Computed values

Q: What does SCAN give for a B1 lead selenide(001) slab (t_film = 15.4 Å) (remark: doubtful: it includes the strain energy of another functional's geometry)?
A: The surface energy is 0.24 J m⁻².

Q: What does SevenNet-0 (machine-learned potential) give for an Al1 Ni1 Zr1(101̄0) slab in P6̄2m (t_film = 11.9 Å)?
A: The surface energy is 1.71 J m⁻².